First-principles data

L10 NiPt in P4/mmm was studied in r²SCAN, where its density equals 16.06 g cm⁻³, its energy above the convex hull of competing phases equals -14 meV atom⁻¹, its cohesive energy per atom equals 5.27 eV per atom and its DOS at EF equals 1.00 per eV per atom. gold hafnium oxide (AuHf15O32) in P1 was studied in r²SCAN, where its E_f equals -3.53 eV per atom. Li7Ge2B3O12 in I-4 was studied in B3LYP, where its magnetization M equals 0.00 μ_B/atom. Within r²SCAN, Al2WO6 in Pnma is found to have a shear elastic modulus of 86 GPa and a Young modulus of 214 GPa. Cu4As7TeO24 in Pmm2 was studied in r²SCAN, where its density equals 6.10 g cm⁻³, its energy above the convex hull of competing phases equals 113 meV atom⁻¹, its cohesive energy per atom equals 3.97 eV per atom and its DOS at EF equals 0.15 per eV per atom. Within r²SCAN, V(Ca)^0 in calcium gold silicide (Ca8Au3Si12) in Cmmm (calcium-rich environment) is found to have a formation energy E_f of 3.48 eV. Within r²SCAN, thorium zirconium telluride (ThZr2Te) in P42/n is found to have a shear elastic modulus of 34 GPa and a Young modulus of 90 GPa. Within r²SCAN, the (1 1 2) face of Sc-Co-Pt-Sn compound ScCoPt5Sn in P4/mmm (remark: on (112), with the saddle 0.55 eV below the gas) is found to have a kinetic barrier to dissociative adsorption of H2O gas with the r2SCAN meta-GGA of 0.00 eV. MnTa12Mo11O48 in Fmmm was studied in r2SCAN+U, where its mean atomic volume equals 11.9 Å³ per atom. Within HSE, inverse spinel dimagnesium titanate in Imma is found to have a mean atomic volume of 10.7 Å³ per atom. Within r²SCAN, PdHf24Ti7O64 in Cm is found to have a density of 9.08 g cm⁻³, an energy above the convex hull of competing phases of 40 meV atom⁻¹ and a cohesive energy per atom of 7.42 eV per atom. Within r²SCAN, the Er-Ni-Al compound ErNi2Al in P63/mmc is found to have an E_f of -0.60 eV per atom.